Compound, Space group, Case, Theory, Computed E_g [eV]
MnCu2In, Fm-3m, "(110) surface, 8.6 Å film", r2SCAN+rVV10, 0.00